DFT results

compound & space group & system & functional & remark & result \\
\hline
Mo & #229 & ordered substitutional alloy with V occupying 1/16 of the Mo sites, neutral Mo15V cell of symmetry Pm-3m, in tension along [100], other stresses relaxed & RPBE & - & true tensile stress (at 12.5% tensile strain) 27.1 GPa; true tensile stress (at 15% tensile strain) 26.2 GPa \\
IrSi & Pnma & MnP-type structure, axes b < a < c, in tension along [010], other stresses relaxed & DFT (r2SCAN) & - & true tensile stress (at 15% tensile strain) 12.0 GPa \\
GaN & F-43m & in tension along [100], other stresses relaxed & DFT (r2SCAN) & past the first instability in r2SCAN & true tensile stress (at 35% tensile strain) 72.8 GPa; true tensile stress (at 37.5% tensile strain) 74.7 GPa; true tensile stress (at 40% tensile strain) 75.7 GPa; true tensile stress (at 42.5% tensile strain) 76.0 GPa; true tensile stress (at 45% tensile strain) 75.1 GPa; true tensile stress (at 47.5% tensile strain) 73.6 GPa \\
cubic MgAl2O4 & #227 & spinel structure, in tension along [110], other stresses relaxed & DFT (PBEsol) & past the first instability in r2SCAN & true tensile stress (at 17.5% tensile strain) 23.9 GPa; true tensile stress (at 20% tensile strain) 25.8 GPa; true tensile stress (at 22.5% tensile strain) 27.2 GPa; true tensile stress (at 25% tensile strain) 28.6 GPa; true tensile stress (at 27.5% tensile strain) 29.7 GPa; true tensile stress (at 30% tensile strain) 30.2 GPa \\